Formula	System	Method	d(Cl_ads–Pt_surf), shortest [Å]	d(Hf_ads–Pt_surf), shortest [Å]	z(Hf, precursor) − z(top heavy atom, undisturbed layer) [Å]	net charge of the adsorbed molecule by Bader charge analysis [e]
bare Pt(111)	HfCl4 adsorbed on a full inhibitor layer of aniline (bound by aniline → aniline*; 1.8 per nm²), less one molecule per cell,, 1.67 nm² cell	r2SCAN+rVV10	2.49	2.67	-0.5	-0.15